First-principles data

## β-Ge3N4 in P63/m, no. 176, Fe_Ge, 1 out of 18
HSE06 results
theoretical widest gap near the Fermi level: 1.670 eV
theoretical gap between filled and empty levels: 0.889 eV
net spin moment of the cell: 4 μB
largest spin moment on one atom: 3.313 μB

## CaZrTi2O7 in C2, no. 5, v_O⁰ (site 4 of 4), 33-atom supercell
HSE06 results
theoretical widest gap near the Fermi level: 3.486 eV
theoretical gap between filled and empty levels: 1.787 eV

## Tl2SiSe3 in P-1, no. 2
mBEEF results
theoretical widest gap near the Fermi level: 2.040 eV
theoretical gap between filled and empty levels: 2.040 eV
measured: Tl2SiSe3 (phase not stated): band gap 2.1 eV

## Pb5SnS5Se in P3m1, no. 156, Cl_Se, 1 out of 4
HSE06 results
theoretical widest gap near the Fermi level: 0.521 eV
theoretical gap between filled and empty levels: 0.000 eV

## chalcopyrite CuAlS2 in I-42d, Sb substituting for Cu, 1 in 10
HSE06 results
theoretical widest gap near the Fermi level: 1.703 eV
theoretical gap between filled and empty levels: 1.703 eV
measured: undoped CuAlS2 (chalcopyrite, I-42d): band gap 3.5 eV (298 K)

## Ag2MnSnS4 in I-4, no. 82, Pb_Sn, 1 out of 4
GW (G0W0@r2SCAN) results
theoretical widest gap near the Fermi level: 0.763 eV
theoretical gap between filled and empty levels: 0.763 eV
measured: undoped Ag2MnSnS4 (monoclinic): band gap 2.0 eV

## Sc3CrS6 in R-3, no. 148
HSEsol results
theoretical widest gap near the Fermi level: 1.568 eV
theoretical gap between filled and empty levels: 1.568 eV
largest spin moment on one atom: 2.962 μB

## Cs2TeI4 in I4/mmm, Sb substituting for Te, 1 in 4
r2SCAN results
theoretical widest gap near the Fermi level: 1.334 eV
theoretical gap between filled and empty levels: 1.334 eV

## BeZnSe2 in P-4m2, no. 115, v_Zn⁰, 32-atom supercell
HSE06 results
remark: doubtful: a hybrid seldom loses a moment, so this one has probably kept a false state from its start
theoretical widest gap near the Fermi level: 3.236 eV
theoretical gap between filled and empty levels: 0.000 eV
net spin moment of the cell: 0.000 μB
largest spin moment on one atom: 0.000 μB

## Bi2Se3O10 in C2/c, Al substituting for Se (3-fold site), 1 in 6
HSE06 results
theoretical widest gap near the Fermi level: 3.553 eV
theoretical gap between filled and empty levels: 1.352 eV
net spin moment of the cell: 1 μB
largest spin moment on one atom: 0.288 μB

## tetragonal BaWO4, Se_O, 12.5% Se doping
DD-RSH-CAM+SOC results
theoretical widest gap near the Fermi level: 5.614 eV
theoretical gap between filled and empty levels: 5.614 eV

## β-Ga2Se3 in Cc, Ni substituting for Ga (site 2 of 2), 1 in 12
HSE06 results
remark: doubtful
theoretical widest gap near the Fermi level: 0.884 eV
measured: undoped Ga2Se3 (β, Cc): band gap 1.98 eV (300 K, indirect, optical absorption)